First-principles data

## Zr(0001)/MgF2(110) interface
r²SCAN+rVV10 with HSE06 band edges results
Schottky barrier to the conduction band: 2.34 eV

## P-3m1 Ta2C(0001) on P63mc AlN(11-20), fit 4
r²SCAN+rVV10 with HSE06 band edges results
remark: this method failed a lab check: a barrier's change between two metals on one substrate
Schottky barrier to the conduction band: 2.22 eV
Schottky barrier to the valence band: 3.43 eV

## Cmce CoGe2(111) on Fm-3m Na2Se(111)
r²SCAN+rVV10 with HSE06 band edges results
remark: this method failed a lab check: a barrier's change between two metals on one substrate
Schottky barrier to the conduction band: 1.18 eV
Schottky barrier to the valence band: 1.77 eV

## Ru in contact with GaP(110)
r²SCAN with HSE06 band edges results
remark: this method failed a lab check: a barrier's change between two contacts on one III–V crystal; this method failed a lab check: a barrier's change between two nitrides or other such compounds on Si or Ge
Schottky barrier to the conduction band: 1.11 eV
Schottky barrier to the valence band: 1.12 eV

## cubic LaZn(110) contact to cubic CdF2(110)
r²SCAN+rVV10 with HSE06 band edges results
remark: this method failed a lab check: a barrier's change between two metals on one substrate
Schottky barrier to the conduction band: 0.230 eV
Schottky barrier to the valence band: 4.99 eV

## Li on Ge(111)
r²SCAN with HSE06 band edges results
Schottky barrier to the conduction band: 0.457 eV
Schottky barrier to the valence band: 0.195 eV

## Pm-3n W(100) on Fm-3m Cs2TeBr6(100)
r²SCAN+rVV10 with HSE06 band edges results
remark: this method failed a lab check: a barrier's change between two metals on one substrate
Schottky barrier to the conduction band: 1.02 eV
Schottky barrier to the valence band: 1.42 eV

## P6/mmm HfB2(11-20) on 4H SiC(11-20)
r²SCAN+rVV10 with HSE06 band edges results
remark: this method failed a lab check: a barrier's change between two metals on one substrate
Schottky barrier to the conduction band: 0.780 eV
Schottky barrier to the valence band: 2.36 eV

## Nb(110)/TiO2-terminated BaTiO3(001) interface
r²SCAN+rVV10 with HSE06 band edges results
Schottky barrier to the conduction band: 0.0845 eV

## hexagonal Ni3N(11-21) contact to orthorhombic BaBr2(001)
r²SCAN+rVV10 with HSE06 band edges results
remark: this method failed a lab check: a barrier's change between two metals on one substrate
Schottky barrier to the conduction band: 1.74 eV
Schottky barrier to the valence band: 3.45 eV

## cubic FeCo(110) contact to antifluorite Na2Te(110)
r²SCAN+rVV10 with HSE06 band edges results
remark: this method failed a lab check: a barrier's change between two metals on one substrate
Schottky barrier to the conduction band: 0.229 eV
Schottky barrier to the valence band: 2.49 eV

## Fd-3m LaRu2(100) on P63mc GaN(11-20)
r²SCAN+rVV10 with HSE06 band edges results
remark: this method failed a lab check: a barrier's change between two metals on one substrate
Schottky barrier to the conduction band: 1.22 eV
Schottky barrier to the valence band: 1.98 eV

## Al on BeTe(001)
r²SCAN with HSE06 band edges results
remark: this method failed a lab check: a barrier's change between two contacts on one III–V crystal; this method failed a lab check: a barrier's change between two nitrides or other such compounds on Si or Ge
Schottky barrier to the conduction band: 1.41 eV
Schottky barrier to the valence band: 1.00 eV

## rhombohedral Ni3C(10-14) contact to tetragonal AlGaAs2(112) [zincblende (110)]
r²SCAN+rVV10 with HSE06 band edges results
remark: this method failed a lab check: a barrier's change between two metals on one substrate
Schottky barrier to the conduction band: 0.895 eV
Schottky barrier to the valence band: 0.855 eV

## Re(0001) on MgWO4(010) (wolframite structure)
r²SCAN+rVV10 with HSE06 band edges results
Schottky barrier to the conduction band: 0.706 eV

## Mo in contact with CdTe(110)
r²SCAN with HSE06 band edges results
remark: this method failed a lab check: a barrier's change between two contacts on one III–V crystal; this method failed a lab check: a barrier's change between two nitrides or other such compounds on Si or Ge
Schottky barrier to the conduction band: -0.0105 eV
Schottky barrier to the valence band: 1.25 eV
experimental value: Mo on CdTe: Schottky barrier for holes = 0.51 eV (film, back contact of CdTe solar cell, highest value found, J-V-T)